Simulation summary

transition-state theory on rev-vdW-DF2//r2SCAN+rVV10 run on bare TiN(100), reaction [C4H9S]* + WCl5 → Cl* + [C4H9S]WCl4 at a full inhibitor layer of butanethiol (bound by BuSH → C4H9S* + ½ H2; 5.6 per nm²), less one molecule per cell,, 1.78 nm² cell, gas at 10 Pa (remark: not checked against measurements; from a constrained structure, not a true saddle; in the adsorbed product the ligand only bridges to the surface; other bonds change too; the reference layer relaxed to a lower form; the top may be a constrained point on the way into the layer; with estimated vibrations) finished: log10(k_−1/s⁻¹) for the reverse step at 400 °C = 6.3
transition-state theory on optB88-vdW//r2SCAN+rVV10 run on clean ruthenium (0001) surface, reaction [C2H3O2]* + AlMe3 → Me* + [C2H3O2]AlMe2* (AlMe3 = trimethylaluminium) at a full inhibitor layer of acetic acid (bound by AcOH → C2H3O2* + ½ H2; 7.6 per nm²), 10 Pa gas pressure, 1.57 nm² cell (remark: not checked against measurements; a chelated product may be lower; with estimated vibrations) finished: log10(k_−1/s⁻¹) for the reverse step at 250 °C = -4.3
transition-state theory on r2SCAN+rVV10 run on amorphous HfO2 with 6.7 OH per nm², reaction HfCl4 → HfCl3* + Cl* at a full inhibitor layer of (dimethylamino)trimethylsilane (bound by SiMe3(NMe2) + H* → SiC3H9* + C2H7N; 2.5 per nm²), less one molecule per cell,, 1.19 nm² cell, gas at 10 Pa (remark: not checked against measurements; an unconfirmed saddle; in the adsorbed product the ligand only bridges to the surface; one patch of a glass that a learned potential made; with estimated vibrations) finished: log10(k_−1/s⁻¹) for the reverse step at 250 °C = 5.3
transition-state theory on optB88-vdW//r2SCAN+rVV10 run on clean tungsten (110) surface, reaction C4H7O* → C3H7* + CO* at a full inhibitor layer of butanoic acid (bound by nPrCOOH → C4H7O* + O* + ½ H2; 4.0 per nm²), supercell area of 1.48 nm² (remark: r2SCAN+rVV10 missed its lab check on layers' densities and losses; the products may lie far above their lowest places) finished: log10(k_−1/s⁻¹) for the reverse step at 250 °C = 12.3
transition-state theory on rev-vdW-DF2//r2SCAN+rVV10 run on clean platinum (111) surface, reaction MoO2Cl2 → MoO2Cl* + Cl* at a full inhibitor layer of trimethoxy(propyl)silane (bound by Si(nPr)(OMe)3 → SiC6H15O3* + ½ H2; 1.8 per nm²), less one molecule per cell,, 10 Pa gas pressure, 1.67 nm² cell (remark: not checked against measurements; an unconfirmed saddle; with estimated vibrations) finished: log10(k_−1/s⁻¹) for the reverse step at 400 °C = 11.6, log10 of the forward rate per site in s⁻¹ at 400 °C, ignoring the reverse reaction = 4.2
transition-state theory on r2SCAN+rVV10 run on bare Mo(110), reaction Mo(NMe2)4 → C8H23MoN4* + H* (by C-H scission; Mo(NMe2)4 = tetrakis(dimethylamido)molybdenum) at a full inhibitor layer of butanethiol (bound by BuSH → C4H9S* + ½ H2; 5.9 per nm²), less one molecule per cell,, 1.54 nm² cell, gas at 10 Pa (remark: not checked against measurements; a higher saddle may lie on the way; a product has no bond to the surface, and might desorb; an unconfirmed saddle; with estimated vibrations) finished: log10(k_−1/s⁻¹) for the reverse step at 250 °C = -9.6
transition-state theory on r2SCAN+rVV10 run on a-Si₂N₂O surface with 1.7 NH₂ nm⁻², 3.4 OH nm⁻² and 3.4 NH nm⁻², reaction O-H* + Hf(NMe2)4 → O-Hf(NMe2)3* + HNMe2 (with further changes of bonds; Hf(NMe2)4 = tetrakis(dimethylamido)hafnium), 10 Pa gas pressure, 1.18 nm² cell (remark: this method missed its lab check on sticking probabilities; its edge-sharing tetrahedra may be unusually reactive; one patch of a glass that a learned potential made; other bonds change too; the slab has a lower form; with estimated vibrations) finished: log10(k_−1/s⁻¹) for the reverse step at 250 °C = 4.8
transition-state theory on optB88-vdW//r2SCAN+rVV10 run on clean copper (111) surface, reaction CH3O3S* → CH3O2S* + O* at a full inhibitor layer of methanesulfonic acid (bound by MeSO3H → CH3SO3* + ½ H2; 5.4 per nm²), supercell area of 1.48 nm² (remark: r2SCAN+rVV10 missed its lab check on layers' densities and losses; other bonds change too; the products may lie far above their lowest places) finished: log10(k_−1/s⁻¹) for the reverse step at 250 °C = 5.9
transition-state theory on rev-vdW-DF2//r2SCAN+rVV10 run on a-Al₂O₃ (7.2 OH/nm²), reaction O-H* + GeCl4 → O-GeCl3* + HCl, 10 Pa gas pressure, 1.11 nm² cell (remark: this method missed its lab check on sticking probabilities; one patch of a glass that a learned potential made; the slab has a lower form) finished: log10(k_−1/s⁻¹) for the reverse step at 250 °C = 9.2, log10 of the reaction probability per impingement at T = 250 °C = -0.5
transition-state theory on HSE06-D3(BJ)//r2SCAN+rVV10 run on a-TiO₂ (4.1 OH/nm²), reaction O-H* + Hf(NMe2)4 → O-Hf(NMe2)3* + HNMe2 (Hf(NMe2)4 = tetrakis(dimethylamido)hafnium) at a full inhibitor layer of pyridine (bound by pyridine + H* → C5H6N*; 1.4 per nm²), 10 Pa gas pressure, 1.46 nm² cell (remark: not checked against measurements; from a constrained structure, not a true saddle; includes a rearrangement of the surface; one patch of a glass that a learned potential made; the reference layer relaxed to a lower form; with estimated vibrations) finished: log10(k_−1/s⁻¹) for the reverse step at 250 °C = 4.1
transition-state theory on ωB97M-V//r2SCAN+rVV10 run on a-SiO₂ (4.1 OH/nm²), reaction [C2H2N3]* + HfCp(NMe2)3 → NMe2* + [C2H2N3]Hf(C5H5)(NMe2)2 (HfCp(NMe2)3 = (cyclopentadienyl)tris(dimethylamido)hafnium) at a full inhibitor layer of 1,2,4-triazole (bound by triazole + OH* → C2H2N3* + H2O; 3.4 per nm²), 10 Pa gas pressure, 1.45 nm² cell (remark: not checked against measurements; a higher saddle may lie on the way; an unconfirmed saddle; one patch of a glass that a learned potential made; the by-product is still bonded; the slab has a lower form; with estimated vibrations) finished: log10(k_−1/s⁻¹) for the reverse step at 250 °C = 7.1
transition-state theory on r2SCAN+rVV10 run on bare C54-phase TiSi₂(001), reaction HfCp(NMe2)3 → Hf(C5H5)(NMe2)2* + NMe2* (HfCp(NMe2)3 = (cyclopentadienyl)tris(dimethylamido)hafnium), 10 Pa gas pressure, 1.57 nm² cell (remark: this method missed its lab check on sticking probabilities; a higher saddle may lie on the way; other bonds change too; the slab has a lower form) finished: log10(k_−1/s⁻¹) for the reverse step at 250 °C = 9.1